Simulation summary

polar Pca2₁ phase of ZrO<sub>2</sub> with 6.25 cat.% Nd and compensating vacancies on 1.56% of O sites, clamped to the polar phase's (001) plane at +2% biaxial strain, in its own lowest orientation, one quasi-random Zr30Nd2O63 cell by r2SCAN+rVV10 → effective coordination number around Nd 6.5, d<sub>mean</sub>(Nd), bond length 2.362 Å, effective coordination number around Zr 6.5, d<sub>mean</sub>(Zr), bond length 2.149 Å, effective coordination number around O 3.3, d<sub>mean</sub>(O), bond length 2.155 Å